DFT results

1. CuAu-type copper thiogallate: DFT-PBEsol calculated E<sub>gap</sub> 0.43 eV [measured: CuGaS2 (phase not stated): band gap 2.4 eV (direct)]
2. MgIn<sub>2</sub>Se<sub>2</sub>S<sub>2</sub> (space group C2): DD-r²SCANH calculated E<sub>gap</sub> 2.74 eV
3. MgIrSn<sub>2</sub> (space group Cmcm): WC calculated E<sub>gap</sub> 0.00 eV
4. C<sub>6</sub>Br<sub>6</sub> (space group P2<sub>1</sub>/c): GW (G0W0@r²SCAN) calculated E<sub>gap</sub> 4.84 eV
5. FeGaSn (space group Pmmm): DFT-HSE06 (remark: not the ground state; doubtful) calculated E<sub>gap</sub> 0.00 eV
6. Zr<sub>2</sub>PtS<sub>6</sub> (space group P-3m1): vdW-DF3-opt1 calculated E<sub>gap</sub> 0.38 eV
7. Hg<sub>3</sub>MgSe<sub>2</sub>Te<sub>2</sub> (space group R3m): DFT-PBEsol calculated E<sub>gap</sub> 0.00 eV
8. calcium scandium oxide (space group Pnma), +1.5% uniaxial strain parallel to [010]: DFT-HSE06 calculated E<sub>gap</sub> 5.22 eV
9. LaPdCuZn (space group R3m), ε<sub>biax</sub> = -0.5% in the (0001) plane: DFT-HSE06 calculated E<sub>gap</sub> 0.00 eV
10. MnHgCl<sub>2</sub> (space group C2/m): DFT-r2SCAN calculated E<sub>gap</sub> 1.40 eV
11. Hf<sub>2</sub>NbS<sub>3</sub>Te<sub>3</sub> (space group P3m1), ε<sub>biax</sub> = -1% in the (0001) plane: r²SCAN+D3(BJ) calculated E<sub>gap</sub> 0.00 eV
12. C2H6Cl5SeTa (space group Cmc21): PBE0 calculated E<sub>gap</sub> 3.97 eV